Calculated properties

According to HSE06, Cu in an interstitial position paired with N on the O site in monoclinic HfO2 [P2_1/c, no. 14] (charge +1, spin 1/2, on the O site with 3 Hf at a mean 2.08 Å, about C1 symmetry, nucleus: Hf with 6 O at 2.03 to 2.31 Å and 1 N at 2.09 Å, 3.19 Å from the atom with the most spin) has a net spin on the atom (in its Voronoi cell) of 0.005 electrons and a net d spin on the atom (in its PAW sphere) of 0.004 electrons.